{"compound": "SrGa2P2", "space_group": "R-3m", "method": "r²SCAN", "enthalpy of formation [eV atom⁻¹]": -0.8}
{"compound": "K4NaCuAs2", "space_group": "P63/mmc", "method": "r2SCAN+rVV10", "absolute value of eQV_zz/h at the copper nucleus [MHz]": 43.4, "maximum copper nuclear quadrupole resonance (NQR) frequency [MHz]": 21.7, "arsenic electric field gradient (Vzz) [×10²¹ V/m²]": -0.08, "EFG asymmetry (As)": 0.00, "absolute value of eQV_zz/h at the arsenic nucleus [MHz]": 0.604, "maximum arsenic nuclear quadrupole resonance (NQR) frequency [MHz]": 0.302}